Computed values

## 2H-MoSe2, Ru on the Mo site (RuMo), atoms exchanged with reservoirs of the pure elements
rev-vdW-DF2 with HSE06 band edges results
remark: not checked against measurements
formation energy with Fermi level in mid gap: 2.28 eV
most stable charge with Fermi level in mid gap: 0.00 e

## Σ17 (530)[001] symmetric tilt grain boundary in β-Sn
DFT-r2SCAN results
remark: not checked against measurements; r2SCAN puts another bulk phase lower; the work of separation may be too high; may depend on the cell's size; the boundary is a wide layer
work of separation: 0.75 J/m²

## F on O's site in amorphous In-Ga-Zn oxide (In:Ga:Zn = 1:3:6), at an O site originally bonded to Ga at 1.85 Å, Zn at 1.96 Å, Zn at 2.05 Å, In at 2.63 Å, Fermi level at the conduction band minimum, against ½F2 and ½O2
HSE06 (relaxed in HSE06) results
remark: a learned potential made the glass; not checked against measurements; one site in one model
formation energy (charge +1): -0.43 eV
formation energy (charge -1): 0.34 eV

## unsupported 6-cation-layer Hf0.5Zr0.5O2 (-111) slab cleaved from the monoclinic P21/c phase, Hf and Zr in alternate planes, bare, doped with 2 La for Hf and 1 O vacancy per 44 Å² cell, dopants in the middle layers
LDA on r2SCAN+rVV10 geometries results
remark: not checked against measurements
solution energy (taking up hexagonal La2O3 and giving off monoclinic HfO2): 0.825 eV per La
magnitude of the change on doping in the vacuum-level step: 0.28 eV